First-principles data

Crystal & Symmetry & Case & Theory & Remark & Result \\
\hline
zinc indium sulfide (Zn$_{2}$In$_{2}$S$_{5}$) & - & neutral In vacancy (4-fold site) in a sheet, 36-atom cell & r2SCAN & - & separation of the outermost nuclei along the surface normal 12.41 Å; average outward relaxation of the first-neighbor shell around the defect -0.218 Å; maximum host-atom displacement 0.382 Å \\
RuCo$_{3}$ intermetallic & P$\bar{6}$m2 & (11$\bar{2}$0) face, 5.1 Å film & r2SCAN & - & density of states within about 0.2 eV of the Fermi energy 1.123 states/eV per atom; spin polarisation near the Fermi level -21.42 %; maximum local spin moment 2.036 μ_B \\
Sc3RhCo2 & P4/mmm & (101) surface, 5.9 Å film & PBEsol & - & maximum local spin moment 0.544 μ_B \\
Mg3ZnO4 & P4/nmm & (100) surface, 6.0 Å film & rigid-ion Morse (force field) & - & E$_{surf}$ 1.98 J/m² \\
Pd8GaTe2 & P-1 & (010) surface, 12.0 Å film & r2SCAN & - & E$_{surf}$ 0.95 J/m² \\
WPd3 & Fmmm & - & HSE03 & - & density of states within about 0.4 eV of the Fermi energy 0.502 states/eV per atom \\
titanium molybdenum carbide (Ti$_{3}$MoC$_{3}$) & Cmcm & - & PBEsol & - & density of states within about 0.4 eV of the Fermi energy 0.390 states/eV per atom; arithmetic mean of the Voigt and Reuss shear moduli 151.4 GPa; polycrystalline Young's modulus (Hill) 377.6 GPa; Poisson's ratio ν$_{H}$ in the Hill approximation 0.247; polycrystalline longitudinal sound velocity 8.711 km/s; polycrystalline transverse sound velocity 5.048 km/s \\
CaFe2Si2 & I4/mmm & Ge substituting for Si, 1 in 10 & LDA & - & density of states within about 0.4 eV of the Fermi energy 0.911 states/eV per atom; spin polarisation near the Fermi level -46.12 %; net spin magnetic moment per cell 12.5 μ_B; maximum local spin moment 1.332 μ_B \\
Ba$_{2}$LaCo$_{2}$TaO$_{8}$ & P4/mmm & neutral Co vacancy, 28-atom cell & r2SCAN+rVV10 & doubtful: the run may have ended in a false, metastable or unconverged electronic or spin state & density of states within about 0.4 eV of the Fermi energy 0.172 states/eV per atom; spin polarisation near the Fermi level -73.91 %; net spin magnetic moment per cell 7.845 μ_B; maximum local spin moment 2.401 μ_B \\
Ba$_{2}$CaMg$_{3}$ intermetallic & P4/mmm & - & r2SCAN & - & density of states within about 0.4 eV of the Fermi energy 0.905 states/eV per atom \\
CaRuSn intermetallic & P4/nmm & - & PET-OMAD-S (machine-learned potential) & - & elastic stiffness coefficient c$_{44}$ 8.60 GPa; Poisson's ratio ν$_{H}$ in the Hill approximation 0.317; polycrystalline longitudinal sound velocity 3.785 km/s; polycrystalline transverse sound velocity 1.958 km/s; Debye temperature Θ$_{D}$ from the average sound velocity 229.4 K \\
GeSi13 & C2 & neutral H interstitial, 56-atom cell & LDA & - & calculated largest spacing between adjacent energy levels near the Fermi level 0.348 eV; calculated highest occupied to lowest unoccupied eigenvalue gap 0.000 eV \\